DFT results

When an N dangling bond (backed by two Al and one Ga) with added H near the interface of SiO2 on the polar faces of Al0.25Ga0.75N (1.0 Å into the Al0.25Ga0.75N from interface 2, the N face, (000-1), of Al0.25Ga0.75N against SiO2) is calculated with HSE (remark: one site in one model; a lower structure may be missing; not checked against measurements), the passivation reaction energy (negative if exothermic) exchanging atoms with H2 molecules (Fermi level at mid-gap of Al0.25Ga0.75N) is -2.48 eV.
When a near-interface C dangling bond (three C–Si back bonds) in polar-face 4H-SiC/SiO<sub>2</sub> after H addition (at a depth of 1.0 Å in 4H-SiC, measured from interface 2 between its C face (000-1) and SiO<sub>2</sub>) is calculated with HISS (remark: one site in one model; a lower structure may be missing; the same calculation in HSE06 missed its lab check), the passivation reaction energy (negative if exothermic) exchanging atoms with H2 molecules (Fermi level at mid-gap of 4H-SiC) is -2.21 eV.
When Ge_Ga accompanied by added H near the interface of an a-SiO<sub>2</sub> layer on a-InGaZnO<sub>4</sub> (model #2) (at a depth of 4.1 Å in amorphous InGaZnO<sub>4</sub> from interface 1) is calculated with HISS (remark: one site in one model; not checked against measurements), the passivation reaction energy (negative if exothermic) exchanging atoms with H2 molecules (Fermi level at mid-gap of amorphous InGaZnO4) is -1.75 eV.
When an O dangling bond (back-bonded to two Hf atoms) with added H near the amorphous HfO<sub>2</sub>/monolayer WSe<sub>2</sub> interface (at a depth of 1.4 Å in amorphous HfO<sub>2</sub> from interface 2) is calculated with r2SCAN+rVV10 (remark: one site in one model; a lower structure may be missing; not checked against measurements), the passivation reaction energy (negative if exothermic) exchanging atoms with H2 molecules (Fermi level at mid-gap of monolayer WSe2) is -0.91 eV.
We ran HISS on a regular Si-Si bond with added H near the interface of nitrided SiO2 on Si(001) (z = 1.2 Å into Si, with z = 0 at interface 1) (remark: one site in one model; not checked against measurements) and found that its passivation reaction energy (negative if exothermic) exchanging atoms with H2 molecules (Fermi level at mid-gap of Si) is 0.45 eV.
When a Si dangling bond (backed by two Si and one Ge) with added H near the interface of HfO2/SiO2 on Si0.5Ge0.5(001) strained to Si (0.6 Å into the Si0.5Ge0.5 from interface 4, the lower (001) face of Si0.5Ge0.5 against SiO2) is calculated with HSE (remark: one site in one model; a lower structure may be missing; this method missed its lab check), the passivation reaction energy (negative if exothermic) exchanging atoms with H2 molecules (Fermi level at mid-gap of Si0.5Ge0.5) is -0.96 eV.
We ran HSE on an O dangling bond (backed by one Ge) with added H near the interface of GeO2 on Ge(001) (model 2) (4.3 Å into the amorphous GeO2 from interface 2) (remark: one site in one model; a lower structure may be missing; includes a wider rearrangement of the stack; not checked against measurements) and found that its passivation reaction energy (negative if exothermic) exchanging atoms with H2 molecules (Fermi level at mid-gap of Ge) is -1.78 eV.
When an N dangling bond (backed by two Si) with added H near the interface of SiO2 on Si3N4 (at a depth of 5.1 Å in amorphous Si<sub>3</sub>N<sub>4</sub> from interface 1) is calculated with HISS (remark: one site in one model; a lower structure may be missing; not checked against measurements), the passivation reaction energy (negative if exothermic) exchanging atoms with H2 molecules (Fermi level at mid-gap of amorphous Si3N4) is -1.77 eV.
We ran HISS on titanium on the gallium site with added hydrogen near the interface of a-HfO<sub>2</sub> on a-InGa<sub>3</sub>Zn<sub>2</sub>O<sub>8</sub> (at a depth of 3.0 Å in amorphous InGa<sub>3</sub>Zn<sub>2</sub>O<sub>8</sub> from interface 1) (remark: one site in one model; includes a wider rearrangement of the stack; not checked against measurements) and found that its passivation reaction energy (negative if exothermic) exchanging atoms with H2 molecules (Fermi level at mid-gap of amorphous InGa3Zn2O8) is -2.25 eV.
When V_O + 2 H near the a-HfO<sub>2</sub>/a-InGaZn<sub>4</sub>O<sub>7</sub> interface (at a depth of 5.4 Å in amorphous HfO<sub>2</sub> from interface 1) is calculated with HSE (remark: one site in one model; the defect moves or rebonds away from this site; a lower structure may be missing; the passivant doesn't stay bonded at the defect; not checked against measurements), the passivation reaction energy (negative if exothermic) exchanging atoms with H2 molecules (Fermi level at mid-gap of amorphous InGaZn4O7) is -3.33 eV.
When an O vacancy with added 2 H near the interface of amorphous Al2O3 on amorphous InGaZnO4 (1.6 Å into the amorphous InGaZnO4 from interface 2) is calculated with HISS (remark: one site in one model; includes a wider rearrangement of the stack; a lower structure may be missing; the passivant doesn't stay bonded at the defect; a nearby site is lower; a lower state of another sort isn't counted; an unsure charge correction; not checked against measurements), the passivation reaction energy (negative if exothermic) exchanging atoms with H2 molecules (Fermi level at mid-gap of amorphous InGaZnO4) is -2.90 eV.
When tin on the indium site with added hydrogen near the interface of a-Al<sub>2</sub>O<sub>3</sub> on a-In<sub>3</sub>GaZn<sub>2</sub>O<sub>8</sub> (at a depth of 0.0 Å in amorphous Al<sub>2</sub>O<sub>3</sub> from interface 1) is calculated with HISS (remark: one site in one model; not checked against measurements), the passivation reaction energy (negative if exothermic) exchanging atoms with H2 molecules (Fermi level at mid-gap of amorphous In3GaZn2O8) is -1.74 eV.